Q: What does transition-state theory on r2SCAN+rVV10 (no better than guessing on published processes) give for the initial uptake of tricarbonyl(trimethylenemethane)ruthenium after the inhibitor (dimethylamino)trimethylsilane (100 Pa; a full layer wherever it stays) on bare Ru(0001) versus amorphous Si3N4 with 4.3 F and 4.3 NH per nm² (precursor at 10 Pa) (remark: this method missed its lab check on sticking probabilities; first steps on ideal surfaces, not a film's selectivity; one patch of a glass that a learned potential made; the limits are for a further step that takes 1 s or no time; the slab has a lower form; this approach missed its lab check on selectivity; uptake on Ru(0001) is rough; uptake on fluorinated Si3N4 may be too low)?
A: The lower limit of log10 of the uptake rate on Ru(0001) over that on fluorinated Si3N4 (250 °C) is 0.0, the lower limit of log10 of the uptake rate on Ru(0001) over that on fluorinated Si3N4 (350 °C) is -0.2, the upper limit of log10 of the uptake rate on Ru(0001) over that on fluorinated Si3N4 (250 °C) is 2.1 and the upper limit of log10 of the uptake rate on Ru(0001) over that on fluorinated Si3N4 (350 °C) is 2.6.